First-principles data

- F/Si(100)-(2×1) (two F per dimer, one on each atom), one impact of a neutral 25 eV Cl atom, straight down the normal, aimed 1.31 Å off the Si atom sitting 2.5 Å below the top and 0.63 Å off the Si atom sitting 3.9 Å below the top, slab at 0 K: RPBE on r²SCAN geometries (remark: not checked against measurements; not converged with the k-mesh; one trajectory, not a mean) lasting energy change (of the relaxed slab holding the Cl and whatever left it, at rest, over the untouched slab and the free projectile) 3.08 eV